{"compound": "α-TeO₂", "system": "gallium atom occupying a tellurium lattice site (GaTe), 1 of 8 replaced", "method": "LDA", "remark": "doubtful", "net spin moment of the cell [μB]": 0.128, "largest spin moment on one atom [μB]": 0.013}